Compound, Space group, System, Method, Remark, CBM depth below vacuum [eV]
(10-11) rhombohedral nickel trifluoride surface, R-3, "outermost layer F, subsurface Ni, from the bulk band edges", hybrid DFT (HSE06), "The electron affinity lies outside the usual range, so it may be wrong", 8.18
(101) tetragonal ordered CuIn0.5Al0.5Se2 surface, I-4, "outermost layer Se, subsurface In, Se and Al, from the bulk band edges", DFT (r2SCAN), -, 4.56
(130) orthorhombic LaSi2P6 surface, Cmc2_1, "outermost layer P, subsurface P and 3 P, from the bulk band edges", hybrid DFT (HSE06), -, 3.79
(010) triclinic Sr3Ge2B6O16 surface, P-1, "outermost layer Sr, subsurface O, from the bulk band edges", DFT (r2SCAN), -, 0.56